{"compound": "clean TiN(100) surface", "system": "MoCl5 adsorbed on a full inhibitor layer of 2,2,6,6-tetramethyl-3,5-heptanedione (enol) (bound by Hthd → C11H19O2* + ½ H2; 1.7 per nm²), less one molecule per cell,, in-plane cell area 1.78 nm²", "method": "rev-vdW-DF2//r2SCAN+rVV10", "remark": "not checked against measurements; its electronic state is in doubt", "molecular E_ads, negative for exothermic adsorption [eV]": -5.81}